PET-MAD-S 1.6 (machine-learned potential) gives Ir$_{2}$PdZnB$_{2}$ (Cc) a polycrystalline shear modulus in the Voigt-Reuss-Hill approximation of 70.31 GPa, a VRH-averaged elastic modulus E of 190.2 GPa and a maximum phonon frequency at Γ (simulation cell) of 780.0 cm⁻¹.
LDA predicts that MgZn$_{3}$O$_{4}$ (P$\bar{4}$3m) has a polycrystalline shear modulus in the Voigt-Reuss-Hill approximation of 41.68 GPa, a VRH-averaged elastic modulus E of 114.6 GPa and a mixing enthalpy with respect to F$\bar{4}$3m ZnO and F$\bar{4}$3m MgO of -9.748 meV/atom.
PET-OMat-S (machine-learned potential) gives HfNbCN (P4/mmm) a polycrystalline shear modulus in the Voigt-Reuss-Hill approximation of 143.9 GPa, a VRH-averaged elastic modulus E of 365.4 GPa, an elastic stiffness c11 of 483.1 GPa, an elastic stiffness c12 of 230.0 GPa, an elastic stiffness c13 of 116.2 GPa and an elastic stiffness c33 of 495.8 GPa.
PET-OMat-S (machine-learned potential) gives ZnCd$_{2}$WN$_{4}$ (Pc) a polycrystalline shear modulus in the Voigt-Reuss-Hill approximation of 42.49 GPa, a VRH-averaged elastic modulus E of 113.9 GPa, a maximum phonon frequency at Γ (simulation cell) of 860.8 cm⁻¹, a mixing enthalpy with respect to Pmn21 Zn$_{3}$WN$_{4}$ and Pmn21 Cd$_{3}$WN$_{4}$ of 1.517 meV/atom, a ν (Hill average) of 0.340 and a longitudinal sound speed in the polycrystalline material of 4.835 km s⁻¹.
PET-OMat-S (machine-learned potential) predicts that Cd$_{12}$S$_{9}$TeSe$_{2}$ (P31m) has a polycrystalline shear modulus in the Voigt-Reuss-Hill approximation of 16.35 GPa, a VRH-averaged elastic modulus E of 44.17 GPa, a maximum phonon frequency at Γ (simulation cell) of 275.4 cm⁻¹, a mixing enthalpy with respect to P3m1 Cd$_{4}$S$_{3}$Se and P3m1 Cd$_{4}$S$_{3}$Te of -0.437 meV/atom, a ν (Hill average) of 0.351 and a longitudinal sound speed in the polycrystalline material of 3.837 km s⁻¹.
MACE-MPA-0 (machine-learned potential) predicts that TaCo$_{2}$Ag (P4/mmm) has a polycrystalline shear modulus in the Voigt-Reuss-Hill approximation of 81.49 GPa, a VRH-averaged elastic modulus E of 216.3 GPa, an elastic stiffness c11 of 302.6 GPa, an elastic stiffness c12 of 115.7 GPa, an elastic stiffness c13 of 194.9 GPa and an elastic stiffness c33 of 279.7 GPa.
SevenNet-l3i5+D3(BJ) (machine-learned potential) predicts that MgSn3O4 (Pmm2) has a polycrystalline shear modulus in the Voigt-Reuss-Hill approximation of 20.41 GPa, a VRH-averaged elastic modulus E of 51.26 GPa and a ν (Hill average) of 0.256.
SevenNet-l3i5 (machine-learned potential) predicts that Ti3CN2 (C2/m) has a polycrystalline shear modulus in the Voigt-Reuss-Hill approximation of 155.6 GPa, a VRH-averaged elastic modulus E of 388.6 GPa, a ν (Hill average) of 0.249, a longitudinal sound speed in the polycrystalline material of 9.490 km s⁻¹, a polycrystalline transverse sound velocity of 5.484 km s⁻¹ and a Debye temperature (elastic) of 846.2 K.
GFN1-xTB (tight binding) gives Ga$_{4}$Al$_{2}$P$_{3}$SbAs$_{2}$ (Cm) a polycrystalline shear modulus in the Voigt-Reuss-Hill approximation of 31.95 GPa, a VRH-averaged elastic modulus E of 82.24 GPa, a maximum phonon frequency at Γ (simulation cell) of 375.5 cm⁻¹, a ν (Hill average) of 0.287, an empirical-model Hv of 4.825 GPa and a longitudinal sound speed in the polycrystalline material of 5.076 km s⁻¹.
PBEsol predicts that SnPb$_{5}$S$_{4}$Se$_{2}$ (Cmmm) has a polycrystalline shear modulus in the Voigt-Reuss-Hill approximation of 30.71 GPa, a VRH-averaged elastic modulus E of 78.35 GPa, a maximum phonon frequency at Γ (simulation cell) of 193.7 cm⁻¹, a mixing enthalpy with respect to I4/mmm Pb$_{3}$S$_{2}$Se and I4/mmm Sn$_{3}$S$_{2}$Se of -1.973 meV/atom, a ν (Hill average) of 0.276 and a longitudinal sound speed in the polycrystalline material of 3.611 km s⁻¹.
PET-MAD-S 1.6 (machine-learned potential) gives GaAl$_{4}$As$_{4}$Sb (R3m) a polycrystalline shear modulus in the Voigt-Reuss-Hill approximation of 37.49 GPa, a VRH-averaged elastic modulus E of 94.14 GPa, an elastic stiffness c11 of 120.2 GPa, an elastic stiffness c12 of 39.99 GPa, an elastic stiffness c13 of 31.52 GPa and an elastic stiffness c33 of 131.5 GPa.
SevenNet-l3i5 (machine-learned potential) gives B$_{8}$P$_{3}$N$_{5}$ (Cm) (remark: doubtful: it relaxed to a cell whose proportions differ from the given one's by over 8%) a polycrystalline shear modulus in the Voigt-Reuss-Hill approximation of 130.7 GPa, a VRH-averaged elastic modulus E of 326.1 GPa, a maximum phonon frequency at Γ (simulation cell) of 1027 cm⁻¹, a mixing enthalpy with respect to P63mc BN and P63mc BP of 452.5 meV/atom, a ν (Hill average) of 0.247 and an empirical-model Hv of 19.73 GPa.
SevenNet-l3i5 (machine-learned potential) predicts that In5GaPSb4As (Cm) has a polycrystalline shear modulus in the Voigt-Reuss-Hill approximation of 16.84 GPa, a VRH-averaged elastic modulus E of 44.55 GPa, a maximum phonon frequency at Γ (simulation cell) of 306.2 cm⁻¹ and a mixing enthalpy with respect to Cm In$_{5}$GaPSb$_{5}$ and Cm In$_{5}$GaPAs$_{5}$ of 0.004 meV/atom.
r2SCAN predicts that ScBi2FeO6 (R3) (remark: not the ground state) has a polycrystalline shear modulus in the Voigt-Reuss-Hill approximation of 38.72 GPa, a VRH-averaged elastic modulus E of 102.5 GPa, an elastic stiffness c11 of 202.7 GPa, an elastic stiffness c12 of 107.4 GPa, an elastic stiffness c13 of 39.58 GPa and an elastic stiffness c33 of 134.8 GPa.
MACE-MPA-0 (machine-learned potential) predicts that CsYCdN$_{2}$ (P$\bar{4}$m2) has a polycrystalline shear modulus in the Voigt-Reuss-Hill approximation of 18.36 GPa, a VRH-averaged elastic modulus E of 48.31 GPa, an elastic stiffness c11 of 98.20 GPa, an elastic stiffness c12 of 53.35 GPa, an elastic stiffness c13 of 16.75 GPa and an elastic stiffness c33 of 55.77 GPa.
PBEsol predicts that ScAlO3 (R32) has a polycrystalline shear modulus in the Voigt-Reuss-Hill approximation of 105.6 GPa, a VRH-averaged elastic modulus E of 271.6 GPa, an elastic stiffness c11 of 377.2 GPa and an elastic stiffness c12 of 162.2 GPa. Experiment gives ScAlO3 (perovskite, Pnma) a shear modulus of 140 GPa (isotropic aggregate).
MACE-MPA-0 (machine-learned potential) gives MgZnAl4O8 (F-43m) a polycrystalline shear modulus in the Voigt-Reuss-Hill approximation of 98.86 GPa, a VRH-averaged elastic modulus E of 253.1 GPa, a maximum phonon frequency at Γ (simulation cell) of 726.6 cm⁻¹, a mixing enthalpy with respect to Fd$\bar{3}$m ZnAl$_{2}$O$_{4}$ and Fd$\bar{3}$m MgAl$_{2}$O$_{4}$ of -3.494 meV/atom, a ν (Hill average) of 0.280 and a longitudinal sound speed in the polycrystalline material of 9.033 km s⁻¹.
MACE-MPA-0 (machine-learned potential) gives Pt$_{6}$Si$_{3}$Ge (C2/m) a polycrystalline shear modulus in the Voigt-Reuss-Hill approximation of 58.75 GPa, a VRH-averaged elastic modulus E of 160.2 GPa, a maximum phonon frequency at Γ (simulation cell) of 349.1 cm⁻¹, a mixing enthalpy with respect to Cmcm Pt$_{3}$Ge$_{2}$ and Cmcm Pt$_{3}$Si$_{2}$ of -6.699 meV/atom, a ν (Hill average) of 0.363 and a longitudinal sound speed in the polycrystalline material of 4.394 km s⁻¹.
PET-OMAD-S (machine-learned potential) predicts that NaLiH$_{4}$N$_{2}$ (Fdd2) has a polycrystalline shear modulus in the Voigt-Reuss-Hill approximation of 15.09 GPa, a VRH-averaged elastic modulus E of 36.66 GPa, a maximum phonon frequency at Γ (simulation cell) of 3373 cm⁻¹, a ν (Hill average) of 0.214, a longitudinal sound speed in the polycrystalline material of 5.431 km s⁻¹ and a polycrystalline transverse sound velocity of 3.274 km s⁻¹.
MACE-MPA-0 (machine-learned potential) gives Al$_{4}$PAs$_{3}$ (I$\bar{4}$2m) a polycrystalline shear modulus in the Voigt-Reuss-Hill approximation of 38.51 GPa, a VRH-averaged elastic modulus E of 100.9 GPa, an elastic stiffness c11 of 121.7 GPa, an elastic stiffness c12 of 71.68 GPa, an elastic stiffness c13 of 72.21 GPa and an elastic stiffness c33 of 121.8 GPa.
PET-OMat-S (machine-learned potential) predicts that YAlIn2N4 (Cmmm) has a polycrystalline shear modulus in the Voigt-Reuss-Hill approximation of 83.98 GPa, a VRH-averaged elastic modulus E of 216.5 GPa, a maximum phonon frequency at Γ (simulation cell) of 581.0 cm⁻¹, a mixing enthalpy with respect to Cmmm YAl$_{3}$N$_{4}$ and Cmmm YIn$_{3}$N$_{4}$ of 38.53 meV/atom, a ν (Hill average) of 0.289 and a longitudinal sound speed in the polycrystalline material of 6.451 km s⁻¹.
MACE-MPA-0 (machine-learned potential) predicts that ZrSc$_{7}$N$_{8}$ (Fm$\bar{3}$m) has a polycrystalline shear modulus in the Voigt-Reuss-Hill approximation of 167.6 GPa, a VRH-averaged elastic modulus E of 394.0 GPa, an elastic stiffness c11 of 404.2 GPa, an elastic stiffness c12 of 101.5 GPa, an elastic stiffness c44 of 179.4 GPa and a maximum phonon frequency at Γ (simulation cell) of 642.8 cm⁻¹.
MACE-MPA-0 (machine-learned potential) gives Cu$_{6}$In$_{3}$ScGa$_{2}$O$_{12}$ (P$\bar{3}$1m) a polycrystalline shear modulus in the Voigt-Reuss-Hill approximation of 43.17 GPa, a VRH-averaged elastic modulus E of 116.6 GPa, a maximum phonon frequency at Γ (simulation cell) of 671.1 cm⁻¹, a mixing enthalpy with respect to P$\bar{3}$m1 Cu$_{2}$InGaO$_{4}$ and P$\bar{3}$m1 Cu$_{2}$InScO$_{4}$ of 8.342 meV/atom, a ν (Hill average) of 0.350 and a longitudinal sound speed in the polycrystalline material of 5.690 km s⁻¹.
r2SCAN predicts that In$_{2}$AlGaO$_{6}$ (Pm) has a polycrystalline shear modulus in the Voigt-Reuss-Hill approximation of 87.82 GPa, a VRH-averaged elastic modulus E of 230.1 GPa, a maximum phonon frequency at Γ (simulation cell) of 667.4 cm⁻¹, a mixing enthalpy with respect to R3m InAlO$_{3}$ and R3m InGaO$_{3}$ of 0.102 meV/atom, a ν (Hill average) of 0.310 and a longitudinal sound speed in the polycrystalline material of 7.133 km s⁻¹.
PET-MAD-S 1.6 (machine-learned potential) gives CsLaSi$_{4}$ (C222$_{1}$) a polycrystalline shear modulus in the Voigt-Reuss-Hill approximation of 20.80 GPa, a VRH-averaged elastic modulus E of 55.36 GPa and a ν (Hill average) of 0.331.
PBE+D3 gives Li$_{4}$ZnCdCl$_{8}$ (F$\bar{4}$3m) a polycrystalline shear modulus in the Voigt-Reuss-Hill approximation of 11.79 GPa, a VRH-averaged elastic modulus E of 31.71 GPa, a maximum phonon frequency at Γ (simulation cell) of 377.8 cm⁻¹, a mixing enthalpy with respect to I41/amd Li$_{2}$ZnCl$_{4}$ and I41/amd Li$_{2}$CdCl$_{4}$ of 4.555 meV/atom, a ν (Hill average) of 0.345 and a longitudinal sound speed in the polycrystalline material of 4.204 km s⁻¹.
EAM (force field) predicts that Pt$_{3}$Pd$_{2}$ (C2/m) has a polycrystalline shear modulus in the Voigt-Reuss-Hill approximation of 65.23 GPa and a VRH-averaged elastic modulus E of 181.5 GPa.
PBEsol predicts that Cd2TeSe (P-4m2) has a polycrystalline shear modulus in the Voigt-Reuss-Hill approximation of 14.60 GPa, a VRH-averaged elastic modulus E of 39.65 GPa, a maximum phonon frequency at Γ (simulation cell) of 173.3 cm⁻¹, a mixing enthalpy with respect to F$\bar{4}$3m CdTe and F$\bar{4}$3m CdSe of 13.54 meV/atom, a ν (Hill average) of 0.358 and a longitudinal sound speed in the polycrystalline material of 3.388 km s⁻¹.
MACE-MPA-0+D3(BJ) (machine-learned potential) predicts that ZrV$_{2}$O$_{6}$H$_{2}$ (P$\bar{3}$m1) (remark: doubtful: it relaxed to a cell whose proportions differ from the given one's by over 8%) has a polycrystalline shear modulus in the Voigt-Reuss-Hill approximation of 17.14 GPa, a VRH-averaged elastic modulus E of 45.37 GPa, an elastic stiffness c11 of 123.9 GPa, an elastic stiffness c12 of 60.71 GPa, an elastic stiffness c13 of 23.70 GPa and an elastic stiffness c33 of 31.24 GPa.
r2SCAN gives AlGa$_{3}$N$_{4}$ (P$\bar{4}$3m) a polycrystalline shear modulus in the Voigt-Reuss-Hill approximation of 115.5 GPa, a VRH-averaged elastic modulus E of 290.6 GPa, a mixing enthalpy with respect to F$\bar{4}$3m GaN and F$\bar{4}$3m AlN of 1.075 meV/atom, a ν (Hill average) of 0.259, an empirical-model Hv of 17.43 GPa and a longitudinal sound speed in the polycrystalline material of 8.083 km s⁻¹.
PET-OMat-S (machine-learned potential) predicts that CdHgZnTe$_{3}$ (Imm2) has a polycrystalline shear modulus in the Voigt-Reuss-Hill approximation of 15.62 GPa, a VRH-averaged elastic modulus E of 40.96 GPa, a ν (Hill average) of 0.311, a longitudinal sound speed in the polycrystalline material of 3.039 km s⁻¹, a polycrystalline transverse sound velocity of 1.591 km s⁻¹ and a Debye temperature (elastic) of 163.3 K.
PBEsol gives Al$_{4}$Sb$_{3}$As (P$\bar{4}$3m) a polycrystalline shear modulus in the Voigt-Reuss-Hill approximation of 30.86 GPa, a VRH-averaged elastic modulus E of 78.55 GPa, an elastic stiffness c11 of 86.16 GPa, an elastic stiffness c12 of 43.29 GPa, an elastic stiffness c44 of 39.41 GPa and an empirical-model Hv of 4.660 GPa.